## perovskite cell of 8 CaTiO₃ units with co-substitution of 4 Ca by Ba and 4 Ti by Zr, one special quasirandom structure, stress-free, space group P1
GGA-PBEsol results
remark: not checked against measurements
highest zone-center optical phonon (40-atom cell, no LO-TO splitting): 795 cm-1